With r²SCAN+rVV10 with HSE06 band edges, we obtain for a Fm3̄m Ag(100)/I4/mmm OsAl₂(001) stack (remark: this method failed a lab check: a barrier's change between two metals on one substrate) an electron barrier of 0.319 eV and a hole barrier of 0.716 eV.
Calculations on Ibam SiSe₂(100) grown on P4₂/m La₂Pd₂O₅(110) with r²SCAN+rVV10 yield a work of separation of 0.490 J/m², a shortest distance across of 2.99 Å and an interface dipole of 1.38 eV.
Calculations on the junction between La₀.₅Y₀.₅ScO₃ and CaHf₀.₇₅Ge₀.₂₅O₃, coherently strained to (001)-oriented SrTiO₃ with a dielectric-dependent hybrid with spin–orbit coupling yield a hole barrier from the first layer into the second of 0.507 eV, a computed first layer's gap of 6.37 eV and a computed second layer's gap of 6.53 eV.
With r²SCAN+rVV10, we obtain for I4/mcm Nb₅Si₃(110) grown on Ima2 Ca₂Al₂O₅(010) a shortest distance across of 1.99 Å and an interface dipole of 0.774 eV.